* hexagonal Ba3IrC3N3(10-10) surface (P6_3/m), N-terminated, with Ba beneath, from the bulk band edges: HSE06 hybrid DFT ionization energy 2.20 eV
* hexagonal V3S4(0001) surface (P6_3/m), V3S4-terminated, with V3S4 beneath: r2SCAN meta-GGA outer atoms move out from slab middle (V) -0.40 Å
* Co2Mn0.75Ta0.25Al (Fm-3m), configurationally random alloy: r2SCAN meta-GGA mean sizes of spin moments in atomic spheres (Co) 0.85 μB, mean sizes of spin moments in atomic spheres (Mn) 3.06 μB, mean sizes of spin moments in atomic spheres (Ta) 0.22 μB, mean sizes of spin moments in atomic spheres (Al) 0.08 μB
* Pb0.756Ca0.244Se (Fm-3m), configurationally random alloy: HSE06 hybrid DFT calculated band gap with spin-orbit coupling 1.08 eV
* Co3TeO8 (R-3m): r2SCAN+U+rVV10 exfoliation energy 22.0 meV/Å², exfoliation energy 53 meV/atom, exfoliation energy from a better stacking 22.5 meV/Å², layer work function 7.70 eV
* V5MoFe2 (I4/mmm), (001) surface, ending in VMoFe2 over 4 V and, on the other side, ending in 4 V over VMoFe2: r2SCAN meta-GGA mean surface energy 2.78 J/m², mean tensile surface stress averaged over directions 1.1 N/m
* cubic SnMg6O8(100) surface (Fm-3m), Mg2SnO4-terminated, with O beneath, from the bulk band edges: r2SCAN meta-GGA ionization energy 5.89 eV
* cubic Sn4Zn3BaO12 (Im-3), oxygen vacancy: HSE06 hybrid DFT (remark: further charges may be stable) transition level above valence band (+2/0) 2.68 eV, transition level below conduction band (+2/0) 0.27 eV